First-principles data

r2SCAN predicts that orthorhombic La2Pt2SiGe3 (Amm2, No. 38) has a D_calc of 9.115 g/cc, an avg. NN distance rNN of 2.666 Å, a lattice parameter a of 4.384 Å, a unit-cell parameter b of 4.426 Å, a lattice constant c of 17.16 Å and an average distance d_avg from Si to the 3 nearest atoms of 2.462 Å.

r²SCAN+SOC predicts that a neutral Au vacancy in AuAl (P4/nmm) (32-atom cell, Al-rich) (remark: doubtful: it includes the strain energy of another functional's geometry) has a defect formation energy of 0.57 eV.

PBEsol predicts that Ni-site Co in rhombohedral InNiO3 (R3c, No. 161) (1 of 8 replaced) has a lattice parameter a of 5.195 Å, a lattice constant c of 13.30 Å, a mean distance between the dopant and its 6 nearest neighbours of 1.918 Å and a volume change per atom of -0.212 %.

r2SCAN gives the (100) surface plane of tetragonal Al2BP2As (I-4m2, No. 119) (3.6 Å thick) an avg. NN distance rNN of 2.102 Å, an extent of the slab's atomic coordinates along the surface normal of 5.901 Å and a minimum interatomic distance of 1.868 Å.

GW (G0W0@r²SCAN) predicts that hexagonal CsRbNaAs (P6_3mc, No. 186) has a computed band gap Eg of 0.78 eV.

HSE06 gives hexagonal Ba2Au2SnAs (P-6m2, No. 187) (remark: doubtful: it includes the strain energy of another functional's geometry) an enthalpy of formation of -0.86 eV per atom.

EV93 gives the (110) surface plane of orthorhombic CaPtAs (Pmc2_1, No. 26) (11.7 Å thick) an EA of 3.12 eV.

r²SCAN+D3(BJ)-ATM gives O-site N (site 1 of 4) in α-Cu2As2O7 (1 of 28 replaced) (remark: not the ground state; doubtful: it includes the strain energy of another functional's geometry) a substitution energy E_sub of 4.23 eV.

HSE06 gives the (001) surface plane of orthorhombic BaSe3 (Cmcm, No. 63) (5.8 Å thick) a surface formation energy of 0.16 J/m^2.

PBEsol+DMFT predicts that MgNiGa (P-62m) has a largest long-lived d-shell local moment in the paramagnetic state of 0.086 μB, a maximum equal-time d-shell moment of 0.956 μB and a quasiparticle mass enhancement factor m*/mb of 1.173.

HSE06 predicts that F substituting for O (site 4 of 8) in LaAlTa2O8 (Cm) (6.25% F) has a computed width of the largest electronic gap close to EF of 4.649 eV and a computed gap between the highest occupied and lowest unoccupied levels of 0.000 eV.

DD-r²SCANH gives C-site P in triclinic H6CdI2C2N2O2 (P-1, No. 2) (1 of 4 replaced) a computed width of the largest electronic gap close to EF of 3.706 eV, a computed gap between the highest occupied and lowest unoccupied levels of 3.706 eV, a total spin moment ms of the cell of 1 μB and a largest atomic spin magnetic moment of 0.252 μB.

PBEsol gives the neutral Gd vacancy in hexagonal Gd3CuSnS7 (P6_3, No. 173) (24 atoms per supercell) an average displacement of first-nearest-neighbor atoms away from the defect site of 0.094 Å and a largest displacement of a host atom of 0.682 Å.

WC predicts that orthorhombic Pd11PtAl4 (Amm2, No. 38) has an average DOS within approximately ±0.4 eV of the Fermi level of 0.619 states/eV per atom.

HSE06 predicts that the neutral Zr vacancy (site 3 of 3) in monoclinic Zr3Ta5C8 (Cm, No. 8) (48 atoms per supercell) has an average DOS within approximately ±0.4 eV of the Fermi level of 0.212 states/eV per atom.

r2SCAN gives Cd-site Ru in chalcopyrite CdGeAs2 (I-42d, No. 122) (1 of 10 replaced) a substitution energy E_sub of 1.56 eV.

r2SCAN gives Sr2GaTe4 (P21/m) an enthalpy of formation of -1.24 eV per atom.

HSE06+D3(BJ) predicts that Se-site Sb (site 2 of 3) in triclinic HfSnSSe3 (P1, No. 1) (1 of 18 replaced) has a computed width of the largest electronic gap close to EF of 0.316 eV and a computed gap between the highest occupied and lowest unoccupied levels of 0.000 eV.

mBEEF gives the (10-10) surface plane of hexagonal Ta2RuN3 (P-62m, No. 189) (17.7 Å thick) (remark: doubtful: it includes the strain energy of another functional's geometry) a surface formation energy of 2.82 J/m^2.

PBEsol+DMFT gives tetragonal VFe4S4 (I4/m, No. 87) a computed band gap Eg of 0.00 eV.

HSE06 gives the (010) surface of Pb5SSe2Te2 (I4mm) (9.3 Å film) an EA of 3.56 eV.

r2SCAN gives a neutral Au-on-In antisite defect in monoclinic Au4Cu3In (C2/m, No. 12) (32 atoms per supercell) an average displacement of first-nearest-neighbor atoms away from the defect site of -0.018 Å and a largest displacement of a host atom of 0.057 Å.

r²SCAN+rVV10 predicts that the (100) surface plane of orthorhombic Ac4CoCl5 (Immm, No. 71) (6.0 Å thick) has a work function Φ of 2.53 eV.

r2SCAN gives O-site Cl in trigonal Ag5Pb2O6 (P-31m, No. 162) (1 of 12 replaced) (remark: doubtful: two programs disagree under PBEsol) a substitution energy E_sub of 0.63 eV.